1. anatase-phase TiO2, -2% biaxially strained (112) film, C2/c structure, axes as in the parent anatase cell, taking a ≤ b: PBEsol on r²SCAN+rVV10 geometries (remark: not checked against measurements) a-axis Born effective charge averaged over the Ti atoms 6.57 e, average Born effective charge of Ti along the b axis 6.57 e, Born effective charge along c averaged over all Ti ions 5.71 e, a-axis Born effective charge averaged over the O atoms -3.29 e, average Born effective charge of O along the b axis -3.29 e, Born effective charge along c averaged over all O ions -2.86 e
2. Y-doped anatase TiO2 with 1 Y on the Ti sublattice and 1 H at interstitial sites per 16 f.u., stress-free Pm cell, most stable ordering found, in the frame of the ideal anatase cell with a ≤ b: PBEsol on r²SCAN+rVV10 geometries (remark: not checked against measurements) a-axis Born effective charge averaged over the Ti atoms 6.26 e, average Born effective charge of Ti along the b axis 6.35 e, Born effective charge along c averaged over all Ti ions 5.57 e, a-axis Born effective charge averaged over the Y atoms 3.96 e, average Born effective charge of Y along the b axis 4.50 e, Born effective charge along c averaged over all Y ions 4.18 e
3. 8-formula-unit CaTiO3 perovskite supercell with 3 Y substituted for Ca and 3 Al for Ti, SQS, no configurational averaging, zero stress, space group: P1, pseudocubic axes: a ≤ b ≤ c: PBEsol on r²SCAN+rVV10 geometries (remark: not checked against measurements) a-axis Born effective charge averaged over the Ti atoms 6.31 e, average Born effective charge of Ti along the b axis 6.40 e, Born effective charge along c averaged over all Ti ions 5.69 e, a-axis Born effective charge averaged over the Al atoms 3.25 e, average Born effective charge of Al along the b axis 3.16 e, Born effective charge along c averaged over all Al ions 3.92 e
4. Sr2TiO4 in the Ruddlesden-Popper structure with 2 substitutional Zr on the Ti sublattice per 4-formula-unit cell, lowest arrangement found, stress-free, space group P21/c, the ideal Ruddlesden-Popper cell's axes a ≤ b: PBEsol on r²SCAN+rVV10 geometries (remark: not checked against measurements) a-axis Born effective charge averaged over the Ti atoms 6.40 e, average Born effective charge of Ti along the b axis 6.40 e, Born effective charge along c averaged over all Ti ions 5.34 e, a-axis Born effective charge averaged over the O atoms -2.78 e, average Born effective charge of O along the b axis -2.78 e, Born effective charge along c averaged over all O ions -2.64 e
5. perovskite cell of 4 SrTiO3 units with 1 of its titanium atoms replaced by zirconium, biaxially strained (110) film, ε = -2%, space group P1, pseudo-cubic frame with a ≤ b: PBEsol on r²SCAN+rVV10 geometries (remark: not checked against measurements; for one orientation of the dopants) a-axis Born effective charge averaged over the Ti atoms 6.49 e, average Born effective charge of Ti along the b axis 6.53 e, Born effective charge along c averaged over all Ti ions 6.93 e, a-axis Born effective charge averaged over the O atoms -3.01 e, average Born effective charge of O along the b axis -3.03 e, Born effective charge along c averaged over all O ions -3.13 e
6. periodic (001) heterostructure of alternating SrTiO3 and BaZrO3 perovskite layers, 2 and 2 cation planes in turn, stress-free, space group Pc, pseudocubic axes a ≤ b: PBEsol on r²SCAN+rVV10 geometries (remark: not checked against measurements) a-axis Born effective charge averaged over the Ti atoms 5.31 e, average Born effective charge of Ti along the b axis 5.31 e, Born effective charge along c averaged over all Ti ions 6.15 e, a-axis Born effective charge averaged over the Zr atoms 6.16 e, average Born effective charge of Zr along the b axis 6.16 e, Born effective charge along c averaged over all Zr ions 6.37 e
7. anatase TiO2 with 2 In for Ti and 1 O vacancy in 24 formula units, lowest arrangement found, stress-free, space group Pmm2, the ideal anatase cell's axes a ≤ b: PBEsol on r²SCAN+rVV10 geometries (remark: not checked against measurements) a-axis Born effective charge averaged over the Ti atoms 6.41 e, average Born effective charge of Ti along the b axis 6.11 e, Born effective charge along c averaged over all Ti ions 5.54 e, a-axis Born effective charge averaged over the In atoms 3.86 e, average Born effective charge of In along the b axis 3.29 e, Born effective charge along c averaged over all In ions 4.02 e
8. perovskite SrTiO3 with 1 Ge for Ti in 4 formula units, stress-free, space group P4/m, pseudocubic axes a ≤ b ≤ c: PBEsol on r²SCAN+rVV10 geometries (remark: not checked against measurements) a-axis Born effective charge averaged over the Ti atoms 6.88 e, average Born effective charge of Ti along the b axis 6.88 e, Born effective charge along c averaged over all Ti ions 6.84 e, a-axis Born effective charge averaged over the O atoms -3.02 e, average Born effective charge of O along the b axis -3.02 e, Born effective charge along c averaged over all O ions -3.01 e
9. Sn-doped rutile TiO2 (1 Sn replacing Ti in 8 formula units), (110) film at +2% biaxial strain, space group Cm, the ideal rutile cell's axes a ≤ b: PBEsol on r²SCAN+rVV10 geometries (remark: not checked against measurements) a-axis Born effective charge averaged over the Ti atoms 5.71 e, average Born effective charge of Ti along the b axis 5.71 e, Born effective charge along c averaged over all Ti ions 7.08 e, a-axis Born effective charge averaged over the Sn atoms 4.76 e, average Born effective charge of Sn along the b axis 4.76 e, Born effective charge along c averaged over all Sn ions 5.17 e
10. Ca-doped anatase TiO2 with 1 Ca on the Ti sublattice and 2 H at interstitial sites per 16 f.u., minimum-energy configuration among those examined, symmetry C2, at zero applied stress, ideal anatase axes ordered a ≤ b: PBEsol on r²SCAN+rVV10 geometries (remark: not checked against measurements) a-axis Born effective charge averaged over the Ti atoms 6.23 e, average Born effective charge of Ti along the b axis 6.23 e, Born effective charge along c averaged over all Ti ions 5.56 e, a-axis Born effective charge averaged over the Ca atoms 2.55 e, average Born effective charge of Ca along the b axis 2.55 e, Born effective charge along c averaged over all Ca ions 2.62 e
11. rutile TiO2 with 2 Ti replaced by Y and 1 oxygen vacancy in a supercell of 8 formula units, lowest-energy configuration found, (110) film epitaxially strained to IrO2, space group Cm, axes of the ideal rutile cell with a ≤ b: PBEsol on r²SCAN+rVV10 geometries (remark: not checked against measurements; the rutile cell is partly reconstructed; for one orientation of the dopants) a-axis Born effective charge averaged over the Ti atoms 4.88 e, average Born effective charge of Ti along the b axis 5.28 e, Born effective charge along c averaged over all Ti ions 5.87 e, a-axis Born effective charge averaged over the Y atoms 3.75 e, average Born effective charge of Y along the b axis 4.07 e, Born effective charge along c averaged over all Y ions 4.40 e
12. perovskite cell of 4 SrTiO3 units with 1 of its titanium atoms replaced by hafnium, (111)-oriented film under +2% biaxial strain, space group P1, pseudocubic axes with a ≤ b ≤ c: PBEsol on r²SCAN+rVV10 geometries (remark: not checked against measurements; for one orientation of the dopants) a-axis Born effective charge averaged over the Ti atoms 6.27 e, average Born effective charge of Ti along the b axis 6.34 e, Born effective charge along c averaged over all Ti ions 6.03 e, a-axis Born effective charge averaged over the O atoms -2.94 e, average Born effective charge of O along the b axis -2.96 e, Born effective charge along c averaged over all O ions -2.90 e
13. anatase TiO2 supercell of 8 formula units with 2 P substituting for Ti and 2 N for O, minimum-energy configuration among those examined, symmetry P21, at zero applied stress, ideal anatase axes ordered a ≤ b: PBEsol on r²SCAN+rVV10 geometries (remark: not checked against measurements) a-axis Born effective charge averaged over the Ti atoms 6.13 e, average Born effective charge of Ti along the b axis 6.13 e, Born effective charge along c averaged over all Ti ions 4.64 e, a-axis Born effective charge averaged over the P atoms 3.99 e, average Born effective charge of P along the b axis 3.99 e, Born effective charge along c averaged over all P ions 4.46 e
14. anatase TiO2 with 2 Al for Ti and 2 F for O in 8 formula units, lowest arrangement found, stress-free, space group P2221, the ideal anatase cell's axes a ≤ b: PBEsol on r²SCAN+rVV10 geometries (remark: not checked against measurements) a-axis Born effective charge averaged over the Ti atoms 6.39 e, average Born effective charge of Ti along the b axis 6.39 e, Born effective charge along c averaged over all Ti ions 4.53 e, a-axis Born effective charge averaged over the Al atoms 2.79 e, average Born effective charge of Al along the b axis 2.79 e, Born effective charge along c averaged over all Al ions 4.19 e
15. anatase polymorph of TiO2 with 2 Sc and 1 Mo incorporated substitutionally at Ti sites for every 16 formula units, lowest-energy config. found, stress = 0, SG P-4m2, ideal anatase axes, a ≤ b: PBEsol on r²SCAN+rVV10 geometries (remark: not checked against measurements) a-axis Born effective charge averaged over the Ti atoms 6.48 e, average Born effective charge of Ti along the b axis 6.48 e, Born effective charge along c averaged over all Ti ions 5.52 e, a-axis Born effective charge averaged over the Sc atoms 4.75 e, average Born effective charge of Sc along the b axis 4.75 e, Born effective charge along c averaged over all Sc ions 4.31 e
16. anatase-phase TiO2 doped with 1 Ti-site and 1 interstitial Mg per 8-formula-unit cell, minimum-energy configuration among those examined, symmetry P1, at zero applied stress, ideal anatase axes ordered a ≤ b: PBEsol on r²SCAN+rVV10 geometries (remark: not checked against measurements) a-axis Born effective charge averaged over the Ti atoms 6.10 e, average Born effective charge of Ti along the b axis 5.75 e, Born effective charge along c averaged over all Ti ions 5.29 e, a-axis Born effective charge averaged over the Mg atoms 2.13 e, average Born effective charge of Mg along the b axis 2.10 e, Born effective charge along c averaged over all Mg ions 2.40 e
17. rutile TiO2 with 2 Sc for Ti and 1 O vacancy in 8 formula units, lowest arrangement found, stress-free, space group Imm2, the ideal rutile cell's axes a ≤ b: PBEsol on r²SCAN+rVV10 geometries (remark: not checked against measurements) a-axis Born effective charge averaged over the Ti atoms 5.36 e, average Born effective charge of Ti along the b axis 5.36 e, Born effective charge along c averaged over all Ti ions 6.15 e, a-axis Born effective charge averaged over the Sc atoms 4.18 e, average Born effective charge of Sc along the b axis 4.18 e, Born effective charge along c averaged over all Sc ions 4.96 e
18. perovskite cell of 8 SrTiO3 units with 3 of its titanium atoms replaced by hafnium, SQS, no configurational averaging, zero stress, space group: P1, pseudocubic axes: a ≤ b ≤ c: PBEsol on r²SCAN+rVV10 geometries (remark: not checked against measurements) a-axis Born effective charge averaged over the Ti atoms 6.43 e, average Born effective charge of Ti along the b axis 6.44 e, Born effective charge along c averaged over all Ti ions 6.27 e, a-axis Born effective charge averaged over the O atoms -2.93 e, average Born effective charge of O along the b axis -2.93 e, Born effective charge along c averaged over all O ions -2.98 e
19. perovskite cell of 8 CaTiO3 units with 6 of its titanium atoms replaced by tin, SQS, no configurational averaging, zero stress, space group: P21, pseudocubic axes: a ≤ b ≤ c: PBEsol on r²SCAN+rVV10 geometries (remark: not checked against measurements) a-axis Born effective charge averaged over the Ti atoms 5.99 e, average Born effective charge of Ti along the b axis 5.60 e, Born effective charge along c averaged over all Ti ions 5.47 e, a-axis Born effective charge averaged over the O atoms -2.34 e, average Born effective charge of O along the b axis -2.41 e, Born effective charge along c averaged over all O ions -2.39 e
20. anatase TiO2 supercell of 8 formula units with 2 Ti replaced by Pb and 2 O vacancies, lowest-energy config. found, stress = 0, SG P-1, ideal anatase axes, a ≤ b: PBEsol (remark: not checked against measurements; the anatase cell is probably only metastable) a-axis Born effective charge averaged over the Ti atoms 5.19 e, average Born effective charge of Ti along the b axis 4.75 e, Born effective charge along c averaged over all Ti ions 5.51 e, a-axis Born effective charge averaged over the Pb atoms 3.51 e, average Born effective charge of Pb along the b axis 3.00 e, Born effective charge along c averaged over all Pb ions 3.53 e
21. Si-doped rutile TiO2 (4 Si replacing Ti in 8 formula units), Cm (No. 8), one SQS, σ_ij = 0, ideal rutile frame with a ≤ b: PBEsol on r²SCAN+rVV10 geometries (remark: not checked against measurements) a-axis Born effective charge averaged over the Ti atoms 5.23 e, average Born effective charge of Ti along the b axis 5.23 e, Born effective charge along c averaged over all Ti ions 6.58 e, a-axis Born effective charge averaged over the Si atoms 4.40 e, average Born effective charge of Si along the b axis 4.40 e, Born effective charge along c averaged over all Si ions 4.65 e
22. Hf-doped rutile TiO2 (2 Hf replacing Ti in 8 formula units), disorder modeled by one unstressed quasirandom cell, P1 space group, ideal rutile frame with b ≥ a: PBEsol on r²SCAN+rVV10 geometries (remark: not checked against measurements) a-axis Born effective charge averaged over the Ti atoms 5.92 e, average Born effective charge of Ti along the b axis 5.92 e, Born effective charge along c averaged over all Ti ions 7.14 e, a-axis Born effective charge averaged over the Hf atoms 5.69 e, average Born effective charge of Hf along the b axis 5.68 e, Born effective charge along c averaged over all Hf ions 7.13 e
23. perovskite-phase CaTiO3 with 2 niobium substituted for titanium and 1 calcium vacancy for every 8 formula units, minimum-energy configuration among those sampled, fully optimized, P1 symmetry, a ≤ b ≤ c in pseudocubic notation: PBEsol on r²SCAN+rVV10 geometries (remark: not checked against measurements) a-axis Born effective charge averaged over the Ti atoms 6.90 e, average Born effective charge of Ti along the b axis 6.62 e, Born effective charge along c averaged over all Ti ions 6.71 e, a-axis Born effective charge averaged over the O atoms -3.09 e, average Born effective charge of O along the b axis -3.00 e, Born effective charge along c averaged over all O ions -3.02 e
24. rutile TiO2 with 1 Ti replaced by Ba and 1 oxygen vacancy in a supercell of 16 formula units, space group P1, lowest-energy configuration sampled, fully relaxed at zero pressure, a ≤ b in the parent rutile frame: PBEsol on r²SCAN+rVV10 geometries (remark: not checked against measurements; the rutile cell is partly reconstructed; the rutile cell can't hold a distortion that may lower it) a-axis Born effective charge averaged over the Ti atoms 5.37 e, average Born effective charge of Ti along the b axis 5.60 e, Born effective charge along c averaged over all Ti ions 6.46 e, a-axis Born effective charge averaged over the Ba atoms 2.94 e, average Born effective charge of Ba along the b axis 2.88 e, Born effective charge along c averaged over all Ba ions 3.26 e
25. 4-formula-unit SrTiO3 perovskite supercell with 1 La substituted for Sr and 1 Al for Ti, most stable configuration found, (110)-oriented film, 0% epitaxial strain, P1 symmetry, pseudocubic a ≤ b: PBEsol on r²SCAN+rVV10 geometries (remark: not checked against measurements; for one orientation of the dopants; its symmetry isn't settled) a-axis Born effective charge averaged over the Ti atoms 6.33 e, average Born effective charge of Ti along the b axis 6.59 e, Born effective charge along c averaged over all Ti ions 6.51 e, a-axis Born effective charge averaged over the Al atoms 3.91 e, average Born effective charge of Al along the b axis 3.85 e, Born effective charge along c averaged over all Al ions 3.98 e
26. periodic stack of TiO2 and SnO2 (001) layers sharing one rutile lattice, alternating blocks of 2 and 2 cation planes, no applied stress, P-421m, directions indexed on the ideal rutile cell, taking a ≤ b: PBEsol on r²SCAN+rVV10 geometries (remark: not checked against measurements) a-axis Born effective charge averaged over the Ti atoms 6.37 e, average Born effective charge of Ti along the b axis 6.37 e, Born effective charge along c averaged over all Ti ions 6.29 e, a-axis Born effective charge averaged over the Sn atoms 4.17 e, average Born effective charge of Sn along the b axis 4.17 e, Born effective charge along c averaged over all Sn ions 5.41 e
27. rutile TiO2 with 2 Ti replaced by La and 1 oxygen vacancy in a supercell of 8 formula units, coherent epitaxial (101) film on MoO2, most stable of the arrangements tested, P1 structure, in the ideal rutile frame: PBEsol on r²SCAN+rVV10 geometries (remark: not checked against measurements; the rutile cell is probably only metastable; the rutile cell is partly reconstructed; for one orientation of the dopants) a-axis Born effective charge averaged over the Ti atoms 4.71 e, average Born effective charge of Ti along the b axis 4.74 e, Born effective charge along c averaged over all Ti ions 5.36 e, a-axis Born effective charge averaged over the La atoms 4.35 e, average Born effective charge of La along the b axis 4.35 e, Born effective charge along c averaged over all La ions 4.74 e
28. rutile TiO2 with 1 Sc for Ti and 1 Ta for Ti in 8 formula units, lowest arrangement found, stress-free, space group Cm, the ideal rutile cell's axes a ≤ b: PBEsol on r²SCAN+rVV10 geometries (remark: not checked against measurements; functionals give different space groups) a-axis Born effective charge averaged over the Ti atoms 6.04 e, average Born effective charge of Ti along the b axis 6.04 e, Born effective charge along c averaged over all Ti ions 7.08 e, a-axis Born effective charge averaged over the Sc atoms 4.38 e, average Born effective charge of Sc along the b axis 4.38 e, Born effective charge along c averaged over all Sc ions 5.44 e
29. anatase polymorph of TiO2 with 2 Y and 1 W incorporated substitutionally at Ti sites for every 8 formula units, minimum-energy configuration among those examined, symmetry P1, at zero applied stress, ideal anatase axes ordered a ≤ b: PBEsol on r²SCAN+rVV10 geometries (remark: not checked against measurements; the anatase cell is partly reconstructed) a-axis Born effective charge averaged over the Ti atoms 6.02 e, average Born effective charge of Ti along the b axis 5.93 e, Born effective charge along c averaged over all Ti ions 4.62 e, a-axis Born effective charge averaged over the Y atoms 4.28 e, average Born effective charge of Y along the b axis 4.59 e, Born effective charge along c averaged over all Y ions 4.55 e
30. a (110) superlattice of rutile TiO2 and ZrO2, 2 and 2 cation planes in turn, stress-free, space group P-1, the ideal rutile cell's axes a ≤ b: PBEsol on r²SCAN+rVV10 geometries (remark: not checked against measurements) a-axis Born effective charge averaged over the Ti atoms 5.06 e, average Born effective charge of Ti along the b axis 4.95 e, Born effective charge along c averaged over all Ti ions 6.59 e, a-axis Born effective charge averaged over the Zr atoms 5.88 e, average Born effective charge of Zr along the b axis 5.94 e, Born effective charge along c averaged over all Zr ions 6.45 e
31. rutile TiO2, (001) film strained 25% of the way to the lattice of IrO2, space group P42/mnm, the ideal rutile cell's axes a ≤ b: PBEsol on r²SCAN+rVV10 geometries (remark: not checked against measurements) a-axis Born effective charge averaged over the Ti atoms 6.36 e, average Born effective charge of Ti along the b axis 6.36 e, Born effective charge along c averaged over all Ti ions 7.61 e, a-axis Born effective charge averaged over the O atoms -3.18 e, average Born effective charge of O along the b axis -3.18 e, Born effective charge along c averaged over all O ions -3.81 e
32. rutile TiO2 with 2 Ga for Ti and 1 O vacancy in 24 formula units, lowest arrangement found, stress-free, space group Amm2, the ideal rutile cell's axes a ≤ b: PBEsol on r²SCAN+rVV10 geometries (remark: not checked against measurements) a-axis Born effective charge averaged over the Ti atoms 5.96 e, average Born effective charge of Ti along the b axis 5.96 e, Born effective charge along c averaged over all Ti ions 7.43 e, a-axis Born effective charge averaged over the Ga atoms 3.86 e, average Born effective charge of Ga along the b axis 3.86 e, Born effective charge along c averaged over all Ga ions 3.35 e